Computed values

Q: What does r²SCAN give for K3In2Br5 (I4/mmm)?
A: The electron band mass is 0.36 m_0.

Q: What does r²SCAN give for Ti₆VAl₅ (P2/m)?
A: The DOS within ~0.4 eV of EF is 0.864 states/eV per atom.

Q: What does GGA-PBEsol give for Pb₂ZrSnO₆ (Pmm2)?
A: The lowest optical-branch frequency at the BZ center (negative for an imaginary mode) is -80.14 cm-1, the average high-frequency dielectric constant is 6.013 and the polarization-averaged long-wavelength refractive index is 2.452.

Q: What does LAK give for MoCu₃S₄ (P4̄3m) (remark: doubtful: it includes the strain energy of another functional's geometry)?
A: The formation energy is -0.5 eV atom⁻¹.

Q: What does r²SCAN give for Pb₅Si₄C₃ (Pm) (at 2 GPa)?
A: The volume per atom is 22 Å³ per atom.

Task: estimate the TASK result for Pb₂BiI (R3̄m) (remark: doubtful).
Answer: electron band mass 0.18 m_0

Task: estimate the GGA-PBEsol result for Pd₂Ag₂Sn₃ (Amm2).
Answer: computed energy band gap 0.0 eV

Task: estimate the optPBE-vdW result for Ti₂FeIr₂CuGa₂ (P4̄m2) (P-4m2 order with 67% unlike pairs).
Answer: net spin moment 0.1 μB per atom

Q: What does MACE-MPA-0 (machine-learned potential) give for CaYCo₂Ga (Imm2)?
A: The VRH shear modulus G is 34.19 GPa, the Hill-averaged Young's modulus is 89.20 GPa, the Poisson's ratio (Hill) is 0.304, the longitudinal wave velocity of the polycrystalline aggregate is 4.654 km s⁻¹, the polycrystalline shear wave velocity is 2.468 km s⁻¹ and the elastic Debye temperature θD is 309.2 K.

Q: What does HSE give for Zn₃Se₂Te (I4̄m2) (+3% uniaxial strain along [100])?
A: The computed minimum direct band gap is 1.924 eV, the 50th-percentile optical transition energy is 6.097 eV, the total energy per atom referenced to zero strain is 4.768 meV/atom and the uniaxial tensile stress (negative in compression) is 2.124 GPa.

Q: What does PBE0@PBE give for kyanite (Al₂SiO₅)?
A: The computed minimum direct band gap is 8.592 eV.
When it is measured, the band gap is 9.4 eV (kyanite, 300 K, normal-incidence specular reflectance).

Q: What does DFT-LDA give for SbSO (I4/mmm) (at 2 GPa)?
A: The computed energy band gap is 0.0 eV.

Q: What does LAK give for TiPt2Al (P4/mmm)?
A: The computed energy band gap is 0.0 eV.

Task: estimate the N12 result for ordered In₀.₅Sc₀.₅N (P6̄m2).
Answer: volume per atom 14 Å³ per atom

Q: What does MACE-MPA-0 (machine-learned potential) give for SrCo2GeP (Fmm2) (Fmm2 order)?
A: The volume per atom is 17 Å³ per atom.

Task: estimate the r²SCAN result for TaTi₅C₄ (P3m1).
Answer: D_calc 6.250 g/cm3, mean NN distance 2.107 angstrom, lattice parameter a 3.083 angstrom, lattice parameter c 15.12 angstrom and Ta-site bond length averaged over the 3 nearest neighbours 2.132 angstrom